* MgCs$_{2}$I$_{3}$Br (Immm): r2SCAN+rVV10 computed band-gap energy 3.6 eV
* AuIr$_{2}$Sc$_{4}$ (R-3m): r2SCAN meta-GGA CIELAB lightness 76, color coordinate a* -5, CIELAB b* (+ yellow, − blue) 12, colour coordinate C* (CIELAB) 13
* In$_{4}$CuMg$_{5}$ (P4/mmm): r2SCAN meta-GGA cell volume per atom 21 Å³ per atom
* GaZnSr (Imm2): r2SCAN meta-GGA Re ε$_{r}$ at 633 nm wavelength 0.79, imaginary dielectric function ε$_{2}$(633 nm) 27
* Sn$_{2}$CrKCl$_{8}$ (P-1): r2SCAN+U+rVV10 minimum chromium–chlorine bond distance d$_{min}$ 2.34 Å, minimum tin–chlorine bond distance d$_{min}$ 2.61 Å, minimum potassium–chlorine bond distance d$_{min}$ 3.06 Å
* C$_{6}$H$_{12}$MnN$_{8}$O$_{4}$ (P-1): r2SCAN+rVV10 C$_{44}$ 13.6 GPa, C$_{55}$ 6.7 GPa, C$_{66}$ 9.2 GPa, C$_{14}$ 3.1 GPa, C$_{15}$ -0.9 GPa, C$_{16}$ 3.9 GPa
* HgH$_{2}$F$_{14}$As$_{2}$ (P-1): r2SCAN+rVV10 average Bader charge of Hg 1.46 e, average Bader charge of As 3.26 e, average Bader charge of H 0.77 e, average Bader charge of F -0.68 e
* CoH$_{4}$C$_{6}$O$_{3}$ (P-1): r2SCAN+rVV10 effective mass of electrons 10.00 m₀